First-principles data

O interstitial in amorphous In-Ga-O (In:Ga = 1:1), at a site where it rests at charge 0 as a peroxide ion, with O bonded to In at 2.24 Å, In at 2.39 Å, In at 2.63 Å, and O bonded to In at 2.13 Å, In at 2.17 Å, Ga at 2.34 Å, Fermi level at the conduction band minimum, against ½O2 | HISS (remark: a learned potential made the glass; not checked against measurements, and a related check on crystals missed; one site in one model) | formation energy in charge state 0: 0.95 eV | formation energy in charge state -2: -1.97 eV
Ru(0001) with a quarter monolayer of atomic oxygen adsorbed at hcp hollows in a (2×2) arrangement, surface O atom (bonded to 3 Ru, and to Al of the adsorbate; 0.2 Å above the adsorbate-free surface's top heavy atom) beside intact adsorbed AlHMe2, coverage 0.99 × 10¹⁴ cm⁻² | r2SCAN ΔSCF on r2SCAN+rVV10 geometries (remark: its lab check passed, but had no case like this; partly dissociated, with a bond stretched by over 18%; at best metastable, as a reacted form is lower) | BE(O 1s) relative to the Fermi edge with single-line experimental calibration: 530.47 eV
4H-SiC in P63mc, P on C's site, 4H polytype, quasi-cubic (k) C site, charge +1, no free-carrier scattering, 1e20 defects/cm³, averaged over directions | HSE06 (partly with r2SCAN force constants) + T-matrix and Boltzmann transport (remark: the same calculation in r2SCAN missed its lab check on dopants that give free carriers; the defect's scattering is probably a little low) | 200 K lattice thermal conductivity: 588 W/(m K) | 400 K lattice thermal conductivity: 211 W/(m K) | 600 K lattice thermal conductivity: 133 W/(m K)
gas-phase dissociation IrCp(CO)(PH3)⁺ → IrCp(CO) + PH3⁺ | ωB97M-V//ωB97X-D3(BJ) (remark: not checked against measurements; a ground state's spin is unsure) | fragmentation energy at 0 K: 5.63 eV
Ga-substituted 4H-SiC (P63mc, dopant concentration 7.6×10²⁰ cm⁻³, 1.56% of Si positions), periodic supercell, dopant charge state q = 0, h site next to 4 C, undoped r2SCAN cell parameters, site point group 3m, SOC not included | HSE06 on r2SCAN geometries (remark: not checked against measurements; another form is close in energy, and other methods may prefer it) | dopant scattering strength for holes 0.14 eV from the band edge at scattering vector 0.59 Å⁻¹, as rms matrix element times cell volume: 120 eV Å³
Br* + Si2H6* → HBr* + SiH3SiH2* on Si-terminated tetragonal MoSi2(112) | RPBE//rev-vdW-DF2 (remark: a lower path, on which other bonds change too, may exist) | Ea relative to separately adsorbed reactants: 1.45 eV
regular C-C bond with added H near the interface of SiO2 on the polar faces of 4H-SiC (model 4), interface 1 (SiO2 on the silicon face, (0001), of 4H-SiC), 1.1 Å into the 4H-SiC | hybrid DFT (HSE06) (remark: one site in one model; the passivant doesn't stay bonded at the defect) | net spin magnetic moment in charge state +1: 0.00 μB | shortest interatomic distance from the H atom to a bonded neighbour, O, charge state +1: 1.002 Å | IAO-based partial atomic charge on H at total charge +1: 0.41 e
PHCl + Cl⁺ + 2e⁻ channel in the electron ionization of gas-phase PHCl2 | CCSD(T)//ωB97X-D3(BJ) (remark: not checked against measurements) | thermodynamic threshold energy at 0 K: 16.17 eV
the gas-phase dissociative ionization e⁻ + TiCl3(OPh) → TiCl3 + OPh⁺ + 2 e⁻ | ωB97M-V//ωB97X-D3(BJ) (remark: not checked against measurements) | thermodynamic threshold energy at 0 K: 11.60 eV
gas-phase reaction [GaCl2(NH2)]2 → 2 GaCl2(NH2) | a collision-limit estimate on ωB97M-V//PBE0-D3(BJ) (remark: not checked against measurements) | upper bound on log10(k∞/s⁻¹) at 200 °C: -3.9 | upper bound on log10(k∞/s⁻¹) at 300 °C: 0.5 | upper bound on log10(k∞/s⁻¹) at 400 °C: 3.6
indium gallium oxide (amorphous, 1 In per 5 Ga), Ga atom (neighbours O at 1.96, 2.02, 2.04, 2.06 and 2.23 Å; H at 1.61 Å; nearest metal Ga at 2.99 Å; 1.61 Å from the defect) at interstitial H (charge -1; as H on metal; nearest metals Ga at 1.6 Å, Ga at 2.6 Å, Ga at 3.1 Å, Ga at 3.2 Å and Ga at 3.3 Å) | DFT (r2SCAN) (remark: not checked against measurements; a learned potential made the glass; usually not the lowest form at this charge; without the cell's charged background, about 0.2 eV higher per unit of positive charge; with the core hole its sign may differ) | initial-state ΔBE(Ga 1s) vs. the Ga mean in the defect-free film: -0.31 eV | defect-induced initial-state shift in the Ga 1s binding energy of the same atom: -0.79 eV
the aqueous cleavage of the Si-C bond of Si(OH)3-CH2SiH3 (a cluster model of SiC or SiCO) by HF2⁻, 3 further explicit waters, etchant at 1 mol/L, associative path | PBE0-D3(BJ)/SMD//B3LYP-D4 (remark: this method missed its lab check) | reactant-complex free energy at 25 °C, referenced to the free reactants: 12.0 kJ/mol | relative Gibbs energy of TS1 (Si-F formation, 25 °C, separated reactants taken as zero): 66.4 kJ/mol | G(adduct intermediate) − G(separated reactants) at 25 °C: 41.3 kJ/mol | ΔG‡ of TS2 for Si–C cleavage with 3 H transfers at 25 °C, measured from the separated reactants: 139.9 kJ/mol | relative Gibbs energy of the post-reaction complex (25 °C, separated reactants as zero): -78.4 kJ/mol
HBr + Hf(OH)3(OHf(OH)3) → HfBr(OH)3 + Hf(OH)4 (in water), pure water as a continuum only, non-dissociated solutes at 1 mol/L | ωB97M-V/C-PCM//B3LYP-D4 (remark: checked against only a few measurements) | change in Gibbs energy on reaction at 25 °C: -38.9 kJ/mol
Σ73 (830)[001] symmetric tilt grain boundary in fcc Al | PBEsol + Landauer transport (remark: the same calculation in r2SCAN missed its lab check) | area-normalized resistance: 0.324 fΩ m² | mean reflection coefficient for electrons: 32.9 % | G/A (Landauer): 1.015 ×10¹⁵ S/m²
amorphous phase of In-Ga-Zn-O with 4:1:1 cation stoichiometry, 12 non-hydroxyl O atoms (those within 4 Å of the defect) at interstitial H (charge +1; as a hydroxyl; nearest metals In at 2.4 Å, In at 2.6 Å, In at 2.7 Å, Zn at 2.7 Å and In at 3.1 Å) | DFT (r2SCAN) (remark: not checked against measurements; a learned potential made the glass; without the cell's charged background, about 0.2 eV higher per unit of positive charge) | mean initial-state ΔEB(O 1s) relative to the same atoms with no defect: 0.15 eV
lone Pd atom on a substrate-free pristine 1T-HfS2 single layer | r2SCAN+rVV10 (remark: not checked against measurements; may not be converged) | permeation barrier across the sheet, referenced to the landing site: 2.85 eV
As in place of one Co atom 4.3 Å below the Co/Si-terminated CoSi(100) surface | rev-vdW-DF2 | perpendicular height of arsenic measured from the outermost atoms of the clean surface: -4.28 Å | off-centre displacement of the arsenic atom: 0.09 Å | nearest-neighbor As–Si distance: 2.51 Å | nearest-neighbor As–Co distance: 2.56 Å | q_Bader(As): -0.28 e | maximum host-atom displacement: 0.31 Å
MnP-type WP in Pnma, structure optimized with r2SCAN, axes chosen so that c > a > b | DFT-PBEsol | (ρ₀λ)_a, constant mean free path: 12.6 ×10⁻¹⁶ Ω m² | ρ₀λ product along b (constant mean free path approximation): 15.4 ×10⁻¹⁶ Ω m² | c-axis ρ₀λ figure of merit in the constant-mean-free-path approximation: 26.4 ×10⁻¹⁶ Ω m² | ρ0λ from the directionally averaged conductivity in the constant-mean-free-path approximation: 16.4 ×10⁻¹⁶ Ω m²
In2O3 in the amorphous state, In atom (neighbours O at 2.05, 2.13, 2.19 and 2.20 Å; H at 1.88 Å; nearest metal In at 3.32 Å; 1.88 Å from the defect) at an O vacancy holding one H (charge +1; as H on metal; the missing O was bonded to 3 In; nearest metals In at 2.2 Å, In at 2.2 Å, In at 2.3 Å, In at 3.8 Å and In at 3.8 Å) | HSE06 ΔSCF on r2SCAN geometries (remark: not checked against measurements; a learned potential made the glass; without the cell's charged background, about 0.2 eV higher per unit of positive charge) | In 3d binding energy relative to the average for indium in the defect-free film: 0.33 eV
Hf_S point defect in suspended monolayer 1T-HfS2 | r2SCAN+rVV10 (remark: not checked against measurements) | formation energy when neutral (from hcp Hf and α-S): 5.59 eV | formation energy of the neutral defect under Hf-rich conditions: 2.98 eV | formation energy of the neutral defect under S-rich conditions: 10.80 eV
OH adsorbed on hydroxylated wurtzite ZnO(10-10), with 3.0 terminal OH, 3.0 bridging OH and 3.0 H2O per nm², coverage 0.75 per nm², reacted: OH2 (with H from the surface, unbound) | r2SCAN+rVV10 (remark: not checked against measurements; other products may be lower) | reactive adsorption energy relative to the gas-phase molecule (negative = exothermic): -0.92 eV
nitrogen substituting for oxygen in amorphous indium gallium zinc oxide (In:Ga:Zn = 2:1:2), O site originally coordinated by Zn (1.98 Å) and two In (2.08 and 2.09 Å) | DD-PBE0 (remark: a learned potential made the glass; not checked against measurements, and a related check on crystals missed; a single hole may be bound too weakly; one site in one model) | defect correlation energy U_eff: 0.40 eV
saddle point for O migration into the Al/Sc-terminated (111) surface of Al3Sc, 4.6 oxygen adatoms per square nanometer (4 per cell), all left on the surface but the most weakly bound, which is between its best surface site and its best buried site no deeper than 2.15 Å | rev-vdW-DF2 | maximum displacement d_max of any host atom in response to all O in the supercell: 0.41 Å | E_strain of the host lattice (whole cell, due to all O atoms): 0.82 eV
amorphous InGaZnO4 of low density (5.53 g/cm³), O atom (bonded to 1 In, 1 Ga and 2 Zn; 2.70 Å from the defect) at an O vacancy holding one H (charge -1; as H on metal; the missing O was bonded to 2 In, 1 Ga and 1 Zn; nearest metals Zn at 1.6 Å, In at 2.0 Å, In at 2.7 Å, Ga at 3.3 Å and Zn at 3.4 Å) | DFT (r2SCAN) (remark: such values missed their lab check; a learned potential made the glass; metals trap two of the electrons, and in HSE06 such forms are almost never as stable as charge +1; includes a lasting rearrangement of the glass) | ¹⁷O quadrupole coupling constant (C_Q): -3.83 MHz | ηQ: 0.08